First-principles data

platinum(IV) fluoride (space group Fdd2, #43), (100) surface plane, 11.6 Å film by DFT-PBEsol → nearest-neighbor distance averaged over all atoms 1.891 Å, film thickness measured between the outermost atomic centers 11.72 Å, min. internuclear distance 1.849 Å
AlBNP (space group Cm, #8), (010) surface plane, 7.7 Å film by DFT-PBEsol → nearest-neighbor distance averaged over all atoms 1.737 Å, film thickness measured between the outermost atomic centers 7.285 Å, min. internuclear distance 1.421 Å
Li2TaNbO6 (space group Amm2, #38), (010) surface plane, 13.3 Å film by DFT-PBE → nearest-neighbor distance averaged over all atoms 1.898 Å, film thickness measured between the outermost atomic centers 12.69 Å, min. internuclear distance 1.782 Å
TiNbCN (space group P3m1, #156), (11-20) surface plane, 5.9 Å film by DFT-PBEsol → nearest-neighbor distance averaged over all atoms 2.029 Å, film thickness measured between the outermost atomic centers 4.293 Å, min. internuclear distance 1.927 Å
alpha-zinc diphosphide, (001) surface plane, 13.8 Å film by DFT-PBEsol → nearest-neighbor distance averaged over all atoms 2.223 Å, film thickness measured between the outermost atomic centers 11.98 Å, min. internuclear distance 2.171 Å
MgCdZn2S4 (space group P3m1, #156), (11-20) surface plane, 5.9 Å film by DFT-PBEsol → nearest-neighbor distance averaged over all atoms 2.330 Å, film thickness measured between the outermost atomic centers 4.480 Å, min. internuclear distance 2.233 Å
L12 AuCu3 (space group Pm-3m, #221), (111) surface plane, 4.3 Å film by DFT-PBEsol → nearest-neighbor distance averaged over all atoms 2.561 Å, film thickness measured between the outermost atomic centers 2.328 Å, min. internuclear distance 2.539 Å
hexagonal La2O3 (space group P-3m1), (11-20) surface, 9.8 Å film by DFT-PBEsol → nearest-neighbor distance averaged over all atoms 2.321 Å, film thickness measured between the outermost atomic centers 7.931 Å, min. internuclear distance 2.227 Å
B2 CoFe, (110) surface plane, 7.9 Å film by DFT-PBEsol → nearest-neighbor distance averaged over all atoms 2.390 Å, film thickness measured between the outermost atomic centers 6.021 Å, min. internuclear distance 2.344 Å
AuIn2 (space group Fm-3m), (110) surface, 11.8 Å film by DFT-PBE → nearest-neighbor distance averaged over all atoms 2.876 Å, film thickness measured between the outermost atomic centers 9.811 Å, min. internuclear distance 2.831 Å
Bi2TeSe (space group R-3m, #166), (11-20) surface plane, 7.0 Å film by DFT-PBEsol → nearest-neighbor distance averaged over all atoms 2.966 Å, film thickness measured between the outermost atomic centers 4.572 Å, min. internuclear distance 2.898 Å
In2Al3As4Sb (space group R3m, #160), (11-20) surface plane, 8.5 Å film by DFT-PBE → nearest-neighbor distance averaged over all atoms 2.525 Å, film thickness measured between the outermost atomic centers 7.378 Å, min. internuclear distance 2.443 Å
YSn3 (space group Pm-3m), (111) surface, 8.0 Å film by DFT (LDA) → nearest-neighbor distance averaged over all atoms 3.159 Å, film thickness measured between the outermost atomic centers 5.465 Å, min. internuclear distance 3.072 Å
BiSb3Te6 (space group Cm, #8), 2D sheet, 2 layers by PBE+D3(BJ) → nearest-neighbor distance averaged over all atoms 3.026 Å, thickness t measured between outermost atomic centres 17.52 Å, mean interlayer d-spacing 10.07 Å
alpha-elemental iron, (111) surface plane, 6.4 Å film by DFT-PBEsol → nearest-neighbor distance averaged over all atoms 2.343 Å, film thickness measured between the outermost atomic centers 5.456 Å, min. internuclear distance 2.330 Å
HgMg4Te5 (space group I-4, #82), (100) surface plane, 5.1 Å film by DFT-r2SCAN → nearest-neighbor distance averaged over all atoms 2.703 Å, film thickness measured between the outermost atomic centers 4.271 Å, min. internuclear distance 2.640 Å